Simulation summary

Crystal  Case  Method  Smallest tin–fluorine internuclear separation (central atom to ligand) [Å]  Longest Sn–F distance from the central atom to a ligand [Å]  Sn–P interatomic distance [Å]  F-Sn-F bond angle (min.) [deg]  θ_max(F–Sn–F) [deg]  Minimum F-Sn-P angle [deg]
gaseous SnF4(PMe3)⁺  doublet, cation of: tetrafluoro(trimethylphosphine)tin  ωB97X-D3(BJ)  1.860  1.889  3.316  104  114  66